Calculated properties

Mg2PtH (I4/mcm)
functional: DFT (PBE)
formation enthalpy: -0.5 eV per atom

AlCmO3 (R-3c, #167)
functional: DFT (r2SCAN)
mass density: 10.12 g/cc
formation energy ΔE_cp relative to the most competing phases: -36 meV/atom
cohesive energy: 6.65 eV per atom